DFT results

According to r2SCAN+U, ScWO4 (space group Cmmm) has a magnitude of the W spin magnetic moment with spin-orbit coupling of 0.44 μB.